DFT results

Compound & Symmetry & Case & Theory & Remark & Result \\
\hline
diamond cubic Si & Fd-3m & interstitial Rh, charge 0, spin 1/2, about C2v symmetry, nucleus: Rh with 10 Si at 2.41 to 2.89 Å, part of the defect and with the most spin & DD-PBE0 on HSE06 geometries & sensitive to the k-mesh & site spin magnetisation (Voronoi-cell integration) 0.375 electrons \\
beta-Si$_3$N$_4$ & #176 & As-on-N substitution (As$_{\mathrm{N}}$), charge -1, spin 1/2, on the N site with 3 Si at a mean 1.74 Å, about C1 symmetry, nucleus: Si with 4 N at 1.70 to 1.73 Å, 4.75 Å from the atom with the most spin & PBEsol on HSE06 geometries & this charge is never the stable one & site spin magnetisation (Voronoi-cell integration) 0.020 electrons \\
monoclinic ZrO$_2$ & #14 & defect pair of a N-on-O substitution and an interstitial H atom (N$_{\mathrm{O}}$–H$_{\mathrm{i}}$), charge -1, spin 1/2, on the O site with 3 Zr at a mean 2.09 Å, about C1 symmetry, nucleus: Zr with 7 O at 2.05 to 2.30 Å, 5.77 Å from the atom with the most spin & HSE06 & this charge is never the stable one & site spin magnetisation (Voronoi-cell integration) 0.010 electrons; PAW-sphere s spin population of the atom 0.002 electrons; d contribution to the site's PAW-sphere spin magnetisation 0.008 electrons \\
alpha-quartz SiO$_2$ & #154 & defect pair of a C-on-Si substitution and a C-on-Si substitution (C$_{\mathrm{Si}}$–C$_{\mathrm{Si}}$), charge +1, spin 1/2, about C1 symmetry, nucleus: Si with 4 O at 1.61 Å, 3.53 Å from the atom with the most spin & HSE06 & - & site spin magnetisation (Voronoi-cell integration) 0.000 electrons \\
zincblende SiGe & #216 & defect pair of a C-on-Si substitution and a vacancy on the Si sublattice (C$_{\mathrm{Si}}$–V$_{\mathrm{Si}}$), an ordered alloy, charge +1, spin 1/2, about Cs symmetry, nucleus: Ge with 1 C at 2.07 Å and 2 Si at 2.47 Å, with the most spin & r2SCAN on HSE06 geometries & sensitive to the k-mesh & site spin magnetisation (Voronoi-cell integration) 0.370 electrons \\
baddeleyite-type HfO$_2$ & - & defect pair of a F-on-O substitution and an interstitial H atom (F$_{\mathrm{O}}$–H$_{\mathrm{i}}$), charge +1, spin 1/2, on the O site with 3 Hf at a mean 2.08 Å, about C1 symmetry, nucleus: Hf with 7 O at 2.10 to 2.23 Å and 1 H at 2.34 Å, with the most spin & r2SCAN on HSE06 geometries & this charge is never the stable one & site spin magnetisation (Voronoi-cell integration) 0.278 electrons \\
C & #227 & O–vacancy pair (O$_{\mathrm{C}}$–V$_{\mathrm{C}}$), charge 0, spin 1, about C3v symmetry, nucleus: C with 4 C at 1.54 to 1.55 Å, 2.45 Å from the atom with the most spin, mean of 6 alike & r2SCAN on HSE06 geometries & - & site spin magnetisation (Voronoi-cell integration) 0.031 electrons \\
β-SiC & - & vacancy on the C sublattice (V$_{\mathrm{C}}$), 3C polytype, charge +1, spin 1/2, about Cs symmetry, nucleus: C with 4 Si at 1.86 to 1.89 Å, 1.86 Å from the atom with the most spin, mean of 4 alike & r2SCAN on HSE06 geometries & - & site spin magnetisation (Voronoi-cell integration) 0.031 electrons \\
α-Al$_2$O$_3$ & - & defect pair of a Si-on-Al substitution and a vacancy on the O sublattice (Si$_{\mathrm{Al}}$–V$_{\mathrm{O}}$), charge 0, spin 1/2, about C1 symmetry, nucleus: Si with 3 O at 1.78 to 1.93 Å, part of the defect and with the most spin & DD-PBE0 on HSE06 geometries & this charge is never the stable one & site spin magnetisation (Voronoi-cell integration) 0.251 electrons \\
wurtzite AlN & - & Si-on-N substitution (Si$_{\mathrm{N}}$), charge +1, spin 1, about Cs symmetry, nucleus: N with 4 Al at 1.86 to 1.89 Å, 3.05 Å from the atom with the most spin & r2SCAN on HSE06 geometries & - & site spin magnetisation (Voronoi-cell integration) 0.053 electrons \\
zincblende GaP & - & vacancy on the P sublattice (V$_{\mathrm{P}}$), charge +2, spin 1/2, about C3v symmetry, nucleus: Ga with 3 P at 2.31 Å, 4.32 Å from the atom with the most spin & DD-PBE0 on HSE06 geometries & this charge is never the stable one & site spin magnetisation (Voronoi-cell integration) 0.142 electrons \\
rutile SnO2 & P42/mnm & N on O's site, charge +2, spin 1/2, about C1 symmetry, nucleus: Sn with 5 O at 1.94 to 2.44 Å and 1 N at 2.06 Å, 2.06 Å from the atom with the most spin & DD-PBE0 on HSE06 geometries & this charge is never the stable one & site spin magnetisation (Voronoi-cell integration) -0.006 electrons \\